Calculated properties

Calculations on an O atom (bonded to 2 In and 1 Ga; 3.67 Å from the defect) at interstitial H (charge -1; as a hydroxyl; nearest metals Ga at 2.5 Å, In at 2.6 Å, Ga at 2.6 Å, In at 2.8 Å and Ga at 2.9 Å) in amorphous In-Ga oxide (In:Ga = 1:2) with HSE06 on r2SCAN geometries (remark: such values missed their lab check; a learned potential made the glass; metals trap two of the electrons, and in HSE06 such forms are almost never as stable as charge +1; includes a lasting rearrangement of the glass) yield an oxygen-17 quadrupolar coupling C_Q of 5.02 MHz.
With HSE06-D3(BJ)//r2SCAN+rVV10, we obtain for the reaction In* + 3 F* + CH3OH(g) → In vacancy + InF2(OCH3)(g) + HF(g) at a top In atom (originally bonded to 3 O and 3 F) on fluorinated (111) surface of cubic bixbyite In2O3, 3.4 F atoms/nm² (lateral cell area of 1.78 nm²) (remark: r2SCAN+rVV10 missed its lab check on which materials etch) an overall energy of reaction per atom etched of 6.45 eV.
With transition-state theory on HSE06-D3(BJ)//r2SCAN+rVV10, we obtain for the reaction N-H* + MoCl5 → N-MoCl4* + HCl at a full inhibitor layer of dichlorodimethylsilane (bound by SiMe2Cl2 + H* → SiC2H6Cl* + HCl; 2.6 per nm²) on amorphous Si3N4 with 4.3×10¹⁴ cm⁻² NH2 and 4.3×10¹⁴ cm⁻² NH (cell footprint 1.16 nm², gas pressure set to 10 Pa) (remark: not checked against measurements; from a constrained structure, not a true saddle; its edge-sharing tetrahedra may be unusually reactive; its electronic state is in doubt; one patch of a glass that a learned potential made; the slab has a lower form; with estimated vibrations) a base-10 logarithm of the per-site net rate in s⁻¹ at 250 °C, assuming no competing reactions of -1.8, a base-10 logarithm of the per-site net rate in s⁻¹ at 400 °C, assuming no competing reactions of -1.8 and a base-10 logarithm of the per-site net rate in s⁻¹ at 550 °C, assuming no competing reactions of -1.9.
With ωB97X-D3(BJ), we obtain for gaseous NSi2H6⁺ (singlet, rearranged, cation of: disilylaminyl radical) a shortest Si–H distance of 1.464 Å and a shortest Si–N distance of 1.634 Å.